Simulation summary

Calculations on a NiFe2O4 (100) [spinel (110)]/TiNiSn (110) heterostructure with r2SCAN+rVV10 with HSE06 band edges yield a valence-band offset (NiFe2O4 minus TiNiSn) of -1.07 eV and a conduction-band offset (NiFe2O4 minus TiNiSn) of 0.85 eV.

With r2SCAN+rVV10, we obtain for P63/mcm Ti5Si3(10-10) on I4/mmm Ba4Sb2O(001) (remark: this method failed a lab check: work of separation) a work of separation W_sep of 1.35 J/m².

Calculations on TiW (110) [bcc (110)] on Cu2GeS3 (010) with r2SCAN+rVV10 yield a shortest interatomic distance across the interface of 2.37 angstrom and an interface dipole (ID) of 0.00 eV.

With r2SCAN+rVV10, we obtain for PtSi (100) on Sr2In2O5 (100) a shortest interatomic distance across the interface of 1.61 angstrom and an interface dipole (ID) of 1.51 eV.

With r2SCAN+rVV10, we obtain for HfN (100) on LiOH (001) (remark: this method failed a lab check: work of separation) a work of separation W_sep of 0.57 J/m².

Calculations on CuPd (110)/monoclinic tungsten trioxide-type WO3 (−101) with r2SCAN+rVV10 with HSE06 band edges yield a φBn of 0.08 eV.

With r²SCAN, we obtain for PdH deposited on β-Ga2O3 (001) a specific interface energy γi of 0.96 J/m².

With r2SCAN+rVV10, we obtain for Nb2AlC (0001) on WO3 (001) a shortest interatomic distance across the interface of 1.98 angstrom and an interface dipole (ID) of -1.14 eV.

With HSE06, we obtain for I-42d ZnSnSb2(100) on F-43m ZnTe(100), fit 2 (remark: not checked against measurements) a valence-band offset (ZnSnSb2 minus ZnTe) of 0.51 eV and a conduction-band offset (ZnSnSb2 minus ZnTe) of -1.17 eV.

Calculations on Y3Si5 deposited on InGaP2 (001) with r²SCAN yield a specific interface energy γi of -0.41 J/m².

Calculations on I41/a BaMoO4(001) on Fm-3m KI(100) with r2SCAN+rVV10 with HSE06 band edges yield a valence-band offset (BaMoO4 minus KI) of -1.81 eV and a conduction-band offset (BaMoO4 minus KI) of -0.99 eV.

With r2SCAN+rVV10, we obtain for ScB2 (10-11) on hexagonal C (0001) a work of separation W_sep of 0.47 J/m², a shortest interatomic distance across the interface of 2.93 angstrom and a contact potential difference of -0.51 eV.

Calculations on BeS (110) on SnSe2 (0001) with r2SCAN+rVV10 yield a work of separation W_sep of 0.24 J/m², a shortest interatomic distance across the interface of 3.57 angstrom and an interface dipole (ID) of 0.02 eV.

With r2SCAN+rVV10, we obtain for Co2MnSi (110) on Cu3NbSe4 (110) a shortest interatomic distance across the interface of 2.29 angstrom and an interface dipole (ID) of 0.61 eV.

With r2SCAN+rVV10, we obtain for hexagonal C (0001) on RbDyS2 (10-14) a shortest interatomic distance across the interface of 3.44 angstrom and an interface dipole (ID) of -0.19 eV.

With r²SCAN, we obtain for Ir deposited on CdS (0001) a specific interface energy γi of 1.46 J/m².